Simulation summary

- AlCrO₄F (P4₁2₁2): r2SCAN+rVV10 net magnetic moment 0.00 μB per atom